Computed values

When Sr₃PbNiO₆ in R3̄c is calculated with r²SCAN+U, the O c-axis RMS displacement at 298 K is 0.080 angstrom and the root mean square atomic displacement (O, ⊥ c, 298 K) is 0.086 angstrom. We ran r²SCAN+rVV10 on AgCN₄H₄ in P1̄ and found that its root mean square displacement (RMSD) of Ag along the crystallographic a axis at 298 K is 0.169 angstrom, its b-axis RMS displacement of Ag at 298 K is 0.162 angstrom, its Ag c-axis RMS displacement at 298 K is 0.167 angstrom, its root mean square displacement (RMSD) of C along the crystallographic a axis at 298 K is 0.128 angstrom, its b-axis RMS displacement of C at 298 K is 0.145 angstrom and its C c-axis RMS displacement at 298 K is 0.149 angstrom. When RbBrO₄ in Pnma is calculated with DFT-r2SCAN, the root mean square displacement (RMSD) of Rb along the crystallographic a axis at 298 K is 0.161 angstrom, the b-axis RMS displacement of Rb at 298 K is 0.200 angstrom, the Rb c-axis RMS displacement at 298 K is 0.170 angstrom, the root mean square displacement (RMSD) of Br along the crystallographic a axis at 298 K is 0.159 angstrom, the b-axis RMS displacement of Br at 298 K is 0.171 angstrom and the Br c-axis RMS displacement at 298 K is 0.147 angstrom. When Nb₃Se₄ in P6₃/m is calculated with DFT-r2SCAN, the Nb c-axis RMS displacement at 298 K is 0.073 angstrom, the root mean square atomic displacement (Nb, ⊥ c, 298 K) is 0.069 angstrom, the Se c-axis RMS displacement at 298 K is 0.071 angstrom and the root mean square atomic displacement (Se, ⊥ c, 298 K) is 0.077 angstrom. We ran DFT-r2SCAN on Ba₂Sc₂O₅ in Ima2 and found that its root mean square displacement (RMSD) of O along the crystallographic a axis at 298 K is 0.091 angstrom, its b-axis RMS displacement of O at 298 K is 0.094 angstrom and its O c-axis RMS displacement at 298 K is 0.098 angstrom. We ran r²SCAN+U on NiCoFeF₆ in P4₂nm and found that its F c-axis RMS displacement at 298 K is 0.089 angstrom and its root mean square atomic displacement (F, ⊥ c, 298 K) is 0.112 angstrom. When Ba₂CaPd₃O₆ in Fmmm is calculated with DFT-r2SCAN, the root mean square displacement (RMSD) of Pd along the crystallographic a axis at 298 K is 0.079 angstrom, the b-axis RMS displacement of Pd at 298 K is 0.098 angstrom, the Pd c-axis RMS displacement at 298 K is 0.079 angstrom, the root mean square displacement (RMSD) of O along the crystallographic a axis at 298 K is 0.100 angstrom, the b-axis RMS displacement of O at 298 K is 0.108 angstrom and the O c-axis RMS displacement at 298 K is 0.101 angstrom. We ran r²SCAN+U on BaNi₂(PO₄)₂ in R3̄ and found that its Ba c-axis RMS displacement at 298 K is 0.107 angstrom, its root mean square atomic displacement (Ba, ⊥ c, 298 K) is 0.089 angstrom, its Ni c-axis RMS displacement at 298 K is 0.083 angstrom, its root mean square atomic displacement (Ni, ⊥ c, 298 K) is 0.064 angstrom, its P c-axis RMS displacement at 298 K is 0.072 angstrom and its root mean square atomic displacement (P, ⊥ c, 298 K) is 0.061 angstrom.